DFT results

HISS run on In dangling bond (backed by two P and one O) with Si in place of the In near the interface of Al2O3 on In-terminated InP(001), 0.4 Å into the InP from interface 1, the upper cation-terminated (001) face of InP against Al2O3 (remark: one site in one model; includes a wider rearrangement of the stack; the defect moves or rebonds away from this site; a hybrid's energy for a metal is a doubtful reference; not checked against measurements) finished: passivation reaction energy (negative if exothermic) exchanging atoms with Si and tetragonal In (Fermi level at mid-gap of InP) = 0.78 eV